Computed values

crystal	symmetry	theory	result
Sc2MgInC	P4/mmm	DFT (r2SCAN)	imaginary part of the dielectric constant due to interband transitions at 0.5 eV 25; imaginary part of the dielectric constant due to interband transitions at 0.75 eV 28; imaginary part of the dielectric constant due to interband transitions at 1 eV 15; imaginary part of the dielectric constant due to interband transitions at 1.25 eV 12; imaginary part of the dielectric constant due to interband transitions at 1.5 eV 13; imaginary part of the dielectric constant due to interband transitions at 2 eV 12
In2Se	P63/mmc	r²SCAN+rVV10	imaginary part of the dielectric constant due to interband transitions at 3 eV 15; imaginary part of the dielectric constant due to interband transitions at 5 eV 7.8
Sc2AuAl2	P4/mbm	DFT (r2SCAN)	imaginary part of the dielectric constant due to interband transitions at 0.5 eV 54; imaginary part of the dielectric constant due to interband transitions at 0.75 eV 39; imaginary part of the dielectric constant due to interband transitions at 1 eV 21; imaginary part of the dielectric constant due to interband transitions at 1.25 eV 18; imaginary part of the dielectric constant due to interband transitions at 1.5 eV 18; imaginary part of the dielectric constant due to interband transitions at 2 eV 19
Rh7Mg4Sb6	Im-3m	DFT (r2SCAN)	imaginary part of the dielectric constant due to interband transitions at 3 eV 12; imaginary part of the dielectric constant due to interband transitions at 5 eV 9.4
Y3MgIr3Zn2	Amm2	DFT (r2SCAN)	imaginary part of the dielectric constant due to interband transitions at 3 eV 14; imaginary part of the dielectric constant due to interband transitions at 5 eV 7.5
IrCo2Cr	Cmcm	DFT (r2SCAN)	imaginary part of the dielectric constant due to interband transitions at 0.5 eV 66; imaginary part of the dielectric constant due to interband transitions at 0.75 eV 40; imaginary part of the dielectric constant due to interband transitions at 1 eV 42; imaginary part of the dielectric constant due to interband transitions at 1.25 eV 49; imaginary part of the dielectric constant due to interband transitions at 1.5 eV 58; imaginary part of the dielectric constant due to interband transitions at 2 eV 46
Al2Pd4YCa	P-6m2	DFT (r2SCAN)	imaginary part of the dielectric constant due to interband transitions at 0.5 eV 111; imaginary part of the dielectric constant due to interband transitions at 0.75 eV 41; imaginary part of the dielectric constant due to interband transitions at 1 eV 16; imaginary part of the dielectric constant due to interband transitions at 1.25 eV 9.9; imaginary part of the dielectric constant due to interband transitions at 1.5 eV 7.7; imaginary part of the dielectric constant due to interband transitions at 2 eV 7.1
RhRuBaP2	I-4m2	DFT (r2SCAN)	imaginary part of the dielectric constant due to interband transitions at 0.5 eV 10; imaginary part of the dielectric constant due to interband transitions at 0.75 eV 4.9; imaginary part of the dielectric constant due to interband transitions at 1 eV 8.5; imaginary part of the dielectric constant due to interband transitions at 1.25 eV 16; imaginary part of the dielectric constant due to interband transitions at 1.5 eV 15; imaginary part of the dielectric constant due to interband transitions at 2 eV 14
InZn3Pt4La2	P-4m2	DFT (r2SCAN)	imaginary part of the dielectric constant due to interband transitions at 0.5 eV 85; imaginary part of the dielectric constant due to interband transitions at 0.75 eV 70; imaginary part of the dielectric constant due to interband transitions at 1 eV 46; imaginary part of the dielectric constant due to interband transitions at 1.25 eV 25; imaginary part of the dielectric constant due to interband transitions at 1.5 eV 18; imaginary part of the dielectric constant due to interband transitions at 2 eV 12
SnCo4Hf	F-43m	DFT (r2SCAN)	imaginary part of the dielectric constant due to interband transitions at 0.5 eV 35; imaginary part of the dielectric constant due to interband transitions at 0.75 eV 35; imaginary part of the dielectric constant due to interband transitions at 1 eV 51; imaginary part of the dielectric constant due to interband transitions at 1.25 eV 43; imaginary part of the dielectric constant due to interband transitions at 1.5 eV 41; imaginary part of the dielectric constant due to interband transitions at 2 eV 33
Ru3Sc3GeP2	P-62m	DFT (r2SCAN)	imaginary part of the dielectric constant due to interband transitions at 3 eV 20; imaginary part of the dielectric constant due to interband transitions at 5 eV 8.5
Ga2InLa2	P4/mbm	DFT (r2SCAN)	imaginary part of the dielectric constant due to interband transitions at 0.5 eV 33; imaginary part of the dielectric constant due to interband transitions at 0.75 eV 39; imaginary part of the dielectric constant due to interband transitions at 1 eV 39; imaginary part of the dielectric constant due to interband transitions at 1.25 eV 36; imaginary part of the dielectric constant due to interband transitions at 1.5 eV 30; imaginary part of the dielectric constant due to interband transitions at 2 eV 27
Nb3MoGa2C2	P3m1	DFT (r2SCAN)	imaginary part of the dielectric constant due to interband transitions at 0.5 eV 34; imaginary part of the dielectric constant due to interband transitions at 0.75 eV 35; imaginary part of the dielectric constant due to interband transitions at 1 eV 35; imaginary part of the dielectric constant due to interband transitions at 1.25 eV 32; imaginary part of the dielectric constant due to interband transitions at 1.5 eV 19; imaginary part of the dielectric constant due to interband transitions at 2 eV 17
CaPtGa	Pnma	DFT (r2SCAN)	imaginary part of the dielectric constant due to interband transitions at 0.5 eV 71; imaginary part of the dielectric constant due to interband transitions at 0.75 eV 40; imaginary part of the dielectric constant due to interband transitions at 1 eV 29; imaginary part of the dielectric constant due to interband transitions at 1.25 eV 20; imaginary part of the dielectric constant due to interband transitions at 1.5 eV 14; imaginary part of the dielectric constant due to interband transitions at 2 eV 14
Sn4PtRh3	Pm	DFT (r2SCAN)	imaginary part of the dielectric constant due to interband transitions at 0.5 eV 15; imaginary part of the dielectric constant due to interband transitions at 0.75 eV 16; imaginary part of the dielectric constant due to interband transitions at 1 eV 33; imaginary part of the dielectric constant due to interband transitions at 1.25 eV 31; imaginary part of the dielectric constant due to interband transitions at 1.5 eV 20; imaginary part of the dielectric constant due to interband transitions at 2 eV 18
AlPt3B	R-3c	DFT (r2SCAN)	imaginary part of the dielectric constant due to interband transitions at 0.5 eV 0.80; imaginary part of the dielectric constant due to interband transitions at 0.75 eV 9.2; imaginary part of the dielectric constant due to interband transitions at 1 eV 12; imaginary part of the dielectric constant due to interband transitions at 1.25 eV 17; imaginary part of the dielectric constant due to interband transitions at 1.5 eV 16; imaginary part of the dielectric constant due to interband transitions at 2 eV 21
SnPt4Sr2Ge3	P-4m2	DFT (r2SCAN)	imaginary part of the dielectric constant due to interband transitions at 0.5 eV 49; imaginary part of the dielectric constant due to interband transitions at 0.75 eV 38; imaginary part of the dielectric constant due to interband transitions at 1 eV 41; imaginary part of the dielectric constant due to interband transitions at 1.25 eV 27; imaginary part of the dielectric constant due to interband transitions at 1.5 eV 23; imaginary part of the dielectric constant due to interband transitions at 2 eV 13
AuLaGe	P63mc	DFT (r2SCAN)	imaginary part of the dielectric constant due to interband transitions at 0.5 eV 6.0; imaginary part of the dielectric constant due to interband transitions at 0.75 eV 5.9; imaginary part of the dielectric constant due to interband transitions at 1 eV 14; imaginary part of the dielectric constant due to interband transitions at 1.25 eV 54; imaginary part of the dielectric constant due to interband transitions at 1.5 eV 33; imaginary part of the dielectric constant due to interband transitions at 2 eV 16
Sn2VNb3C2	P3m1	DFT (r2SCAN)	imaginary part of the dielectric constant due to interband transitions at 0.5 eV 52; imaginary part of the dielectric constant due to interband transitions at 0.75 eV 51; imaginary part of the dielectric constant due to interband transitions at 1 eV 38; imaginary part of the dielectric constant due to interband transitions at 1.25 eV 28; imaginary part of the dielectric constant due to interband transitions at 1.5 eV 23; imaginary part of the dielectric constant due to interband transitions at 2 eV 15
Ru2Ca2BP2	C2/m	DFT (r2SCAN)	imaginary part of the dielectric constant due to interband transitions at 3 eV 9.5; imaginary part of the dielectric constant due to interband transitions at 5 eV 7.2
Au2Pd5Sc	Pbam	DFT (r2SCAN)	imaginary part of the dielectric constant due to interband transitions at 3 eV 15; imaginary part of the dielectric constant due to interband transitions at 5 eV 5.7
ZnMn	P4/nmm	DFT (r2SCAN)	imaginary part of the dielectric constant due to interband transitions at 0.5 eV 37; imaginary part of the dielectric constant due to interband transitions at 0.75 eV 40; imaginary part of the dielectric constant due to interband transitions at 1 eV 34; imaginary part of the dielectric constant due to interband transitions at 1.25 eV 21; imaginary part of the dielectric constant due to interband transitions at 1.5 eV 21; imaginary part of the dielectric constant due to interband transitions at 2 eV 13
Sc4CBi2	I4/mmm	DFT (r2SCAN)	imaginary part of the dielectric constant due to interband transitions at 0.5 eV 39; imaginary part of the dielectric constant due to interband transitions at 0.75 eV 32; imaginary part of the dielectric constant due to interband transitions at 1 eV 21; imaginary part of the dielectric constant due to interband transitions at 1.25 eV 13; imaginary part of the dielectric constant due to interband transitions at 1.5 eV 6.8; imaginary part of the dielectric constant due to interband transitions at 2 eV 8.9
Al4AgCu8	Pmm2	DFT (r2SCAN)	imaginary part of the dielectric constant due to interband transitions at 3 eV 12; imaginary part of the dielectric constant due to interband transitions at 5 eV 5.6
Mg4IrPtGe2	P-6m2	DFT (r2SCAN)	imaginary part of the dielectric constant due to interband transitions at 0.5 eV 12; imaginary part of the dielectric constant due to interband transitions at 0.75 eV 23; imaginary part of the dielectric constant due to interband transitions at 1 eV 16; imaginary part of the dielectric constant due to interband transitions at 1.25 eV 19; imaginary part of the dielectric constant due to interband transitions at 1.5 eV 12; imaginary part of the dielectric constant due to interband transitions at 2 eV 17
Ni3As2Se2	C2/m	DFT (r2SCAN)	imaginary part of the dielectric constant due to interband transitions at 0.5 eV 64; imaginary part of the dielectric constant due to interband transitions at 0.75 eV 55; imaginary part of the dielectric constant due to interband transitions at 1 eV 50; imaginary part of the dielectric constant due to interband transitions at 1.25 eV 39; imaginary part of the dielectric constant due to interband transitions at 1.5 eV 31; imaginary part of the dielectric constant due to interband transitions at 2 eV 19
SnRh3B	R-3m	DFT (r2SCAN)	imaginary part of the dielectric constant due to interband transitions at 3 eV 14; imaginary part of the dielectric constant due to interband transitions at 5 eV 8.3
MnCrWTa	F-43m	DFT (r2SCAN)	imaginary part of the dielectric constant due to interband transitions at 0.5 eV 68; imaginary part of the dielectric constant due to interband transitions at 0.75 eV 29; imaginary part of the dielectric constant due to interband transitions at 1 eV 29; imaginary part of the dielectric constant due to interband transitions at 1.25 eV 43; imaginary part of the dielectric constant due to interband transitions at 1.5 eV 47; imaginary part of the dielectric constant due to interband transitions at 2 eV 44
Sr2ZrTaO6	C2/m	DFT (r2SCAN)	imaginary part of the dielectric constant due to interband transitions at 3 eV 0.20; imaginary part of the dielectric constant due to interband transitions at 5 eV 0.38
Y2ScCu4Ge4	Immm	DFT (r2SCAN)	imaginary part of the dielectric constant due to interband transitions at 3 eV 17; imaginary part of the dielectric constant due to interband transitions at 5 eV 9.0
ScZrCd6	P-6m2	DFT (r2SCAN)	imaginary part of the dielectric constant due to interband transitions at 0.5 eV 68; imaginary part of the dielectric constant due to interband transitions at 0.75 eV 47; imaginary part of the dielectric constant due to interband transitions at 1 eV 40; imaginary part of the dielectric constant due to interband transitions at 1.25 eV 26; imaginary part of the dielectric constant due to interband transitions at 1.5 eV 21; imaginary part of the dielectric constant due to interband transitions at 2 eV 14
CuGa12Al6	R-3	DFT (r2SCAN)	imaginary part of the dielectric constant due to interband transitions at 3 eV 12; imaginary part of the dielectric constant due to interband transitions at 5 eV 3.2